First-principles data

compound & symmetry & case & functional & volume [Å³/atom] \\
\hline
ordered MgS$_{0.8}$Te$_{0.2}$ & I$\bar{4}$m2, tetragonal & under biaxial strain of +2.25% in the (001) plane & PBEsol & 24.6 \\